Computed values

PBEsol gives hexagonal Be$_{3}$P$_{2}$ (P6$_{3}$/mmc) (remark: without LO-TO splitting) a highest zone-center phonon frequency of 728 cm⁻¹.
PBEsol gives alpha-Bi$_{2}$O$_{3}$ (P2$_{1}$/c) a lowest optical phonon at the zone centre (negative if imaginary) of 41.58 cm⁻¹, a mean electronic relative permittivity of 6.868 and a long-wavelength refractive index (mean over directions) of 2.621. In the lab, Bi2O3 (P21/c) shows a refractive index of 2.42 (α (bismite), at 589 nm).